| Crystal | Space group | Theory | Magnetic moment [μB per atom] |
|---|---|---|---|
| BaSb2O6 (barium antimonate) | P-31m, no. 162 | PBE | 0.0 |
| ScHfFe3Ga | P-3m1, no. 164 | r2SCAN | 0.0 |